HSE06 gives the (001) surface of rock-salt RbBr in Fm-3m (6.8 Å film) an ionization potential of 6.6 eV. PET-OMat-S (machine-learned potential) predicts that the hexagonal Laves phase TaCr₂ (101̄0) surface (d_slab = 4.2 Å) has a specific surface energy of 3.1 J m⁻². PBEsol gives the MnP-type NiSi (100) surface (d_slab = 12.7 Å) a DOS(EF) of 0.431 states/eV per atom. PET-MAD-S 1.6 (machine-learned potential) gives TaNb₂Ge₆ in C222 a polycrystalline transverse sound velocity of 3.547 km/s and a θD from the mean sound velocity of 460.7 K.